r2SCAN+rVV10 gives a (010) slab of samarium niobate (space group C2/c) (remark: 4f levels left out) a semilocal electron affinity of 3.36 eV and a semilocal ionisation energy of 7.49 eV.

r2SCAN meta-GGA gives Cd3Er (space group Cmcm) (remark: 4f moments left out) a magnetic moment of 0.00 μB per atom.

r2SCAN meta-GGA predicts that the (10-11) surface of Pt2Te (space group P63/mmc) has a surface energy of 0.81 J/m².

r2SCAN meta-GGA predicts that interstitial S in Pd2Pt8Zn (space group C2/m) has a binding energy of one added S atom of -1.64 eV, a volume that one added S atom takes up of 19.5 Å³ and a change of the cell's net moment with one S atom added of 0.00 μB.

r2SCAN+rVV10 gives lithium azide (space group C2/m) a hole mass in the lightest direction of 1.07 mₑ, a hole mass in the heaviest direction of 14.52 mₑ, a distance from the holes' edge to the other spin's of 0.00 eV and a holes' distance to the next band at their edge of 0.24 eV.

r2SCAN+rVV10 predicts that a (10-11) slab of In2Se6Zn3 (space group R3) (remark: may be polar) has a surface energy of 0.62 J/m².

the study of a defect in HSE06 (with r2SCAN's lattice and size correction) gives an iodine atom occupying an oxygen lattice site in Ba2Nb2O7 (space group C2/m) a defect's donor level by HSE06, below the conduction-band bottom of 1.63 eV, a defect's acceptor level by HSE06, above the valence-band top of 4.76 eV and a defect's deepest level by HSE06, from the nearer band edge of 1.63 eV.

RPBE predicts that the (10-14) surface of CuGePTe (space group R3m) has a surface energy of 0.21 J/m².

r2SCAN+rVV10 gives ordered Hf0.2Ti0.8Te2 (space group C2/m) a volume of 28.0 Å³ per atom.

r2SCAN meta-GGA predicts that B4MoY (space group Pbam) has a calculated band gap of 0.32 eV. In the lab, it shows a band gap of 0.28 eV (resistivity vs temperature).

r2SCAN meta-GGA predicts that a (01-12) slab of Chevrel-phase Mo6S8Sm has a surface energy of 0.73 J/m².

r2SCANh predicts that Ge5HfO24Zn12 (space group P1) has a volume of 13.4 Å³ per atom.

RPBE gives a (20-1) slab of Ir5Mn (space group P2/m) (slab: large) an adsorption energy of H by RPBE of -0.503 eV.

r2SCAN+rVV10 predicts that AgKSn (space group I4/mmm) has a bulk modulus of 27 GPa.

r2SCAN meta-GGA gives a (001) slab of BaCu2GeS4 (space group I-42m) a surface energy of 0.32 J/m².

DFT (PBEsol) predicts that a (107) slab of Ag2AlPd2 (space group I4/mmm) has a surface energy of 1.41 J/m².

HSEsol gives Rb8Li8Mg7RuO16 (space group Cm) a volume of 13.7 Å³ per atom.

r2SCAN meta-GGA predicts that Li3MgMnN3 (space group R-3) has a magnetic moment of 0.00 μB per atom.

r2SCAN+rVV10 gives Er8Eu7Te16Y (space group R-3m) a density of 7.79 g/cm³, an energy above competing phases of 6 meV/atom and a states at Fermi level of 0.43 per eV per atom.

r2SCAN+rVV10 predicts that As4CdGeIn2 (space group I-4) has a volume of 26.5 Å³ per atom.

HSE06 hybrid DFT gives La2P4O13 (space group C2221) a calculated band gap of 7.39 eV.

HSE06 hybrid DFT gives Be3O4Sr (space group P-62c) a calculated band gap of 5.73 eV.

r2SCAN meta-GGA predicts that a dilute Cl solute in 211 MAX phase AlCZr2 has a heat of solution of Cl on C's site of -0.94 eV, a heat of solution of Cl on C's site at saturation of 2.19 eV and a change of volume by one atom of Cl on C's site of 5.2 Å³.

r2SCAN+rVV10 predicts that Ba2MnSe3 (space group Pnma) has a largest atomic moment of 4.20 μB, a magnetisation of 0.00 T and a lead of parallel spins over the best other order of -39 meV per magnetic atom.

r2SCAN meta-GGA predicts that GaO6Sc3 (space group Ia-3) has a calculated band gap of 3.28 eV.

r2SCAN meta-GGA predicts that CaInPd (space group Pnma) has a formation energy of -0.77 eV per atom.

r2SCAN meta-GGA predicts that ordered Sr0.8Ca0.2O (space group R-3m) has a magnetic moment of 0.00 μB per atom.

G0W0 with spin-orbit coupling gives AuGeAs (space group C2) a calculated band gap of 0.49 eV.

the study of adsorption in HSE06 (starting from r2SCAN+rVV10's structures) gives the (102) surface of Mg3HgTe4 (space group I-42m) (slab: large) an adsorption energy of CO by HSE06 of -0.36 eV.

r2SCAN+rVV10 gives Hf6NZr3 (space group Cmc21) an elongation of the equilibrium shape of 1.1, a flatness of the equilibrium shape of 1.01, a mean surface energy of the equilibrium shape of 2.21 J/m², a formation energy of a 5 nm particle of -0.077 eV per atom and a sphericity of the equilibrium shape of 0.97.

DFT (PBEsol) gives HoGaO3 (space group Pnma) a shear modulus of 89 GPa and a Young's modulus of 233 GPa.

r2SCAN+rVV10 predicts that F12P4Pd (space group I-43m) has a volume of 15.4 Å³ per atom.